DFT results

CH2OH adsorbed on the Ir(111) surface; rev-vdW-DF2; shortest C-Ir distance (adsorbate C, surface Ir) 2.09 Å; shortest O-Ir distance (adsorbate O, surface Ir) 2.24 Å; r(C–H) within the adsorbate 1.10 Å; r(C–O) within the adsorbate 1.48 Å; r(O–H) within the adsorbate 0.98 Å